{"formula": "non-crystalline Al2O3 with 7.2 surface OH groups per square nanometer", "case": "reaction O-H* + MoCl5 → O-MoCl4* + HCl at a full inhibitor layer of isopropanol (bound by iPrOH + OH* → C3H7O* + H2O; 3.6 per nm²), less one molecule per cell,, 1.11 nm² supercell", "xc": "r²SCAN+rVV10", "remark": "one patch of a glass that a learned potential made; the slab has a lower form", "net Bader charge of the reacting O atom at the TS [e]": -1.26, "net Bader charge of the reacting H atom at the TS [e]": 0.49, "net Bader charge of the reacting Mo atom at the TS [e]": 2.19, "net Bader charge of the reacting Cl atom at the TS [e]": -0.49}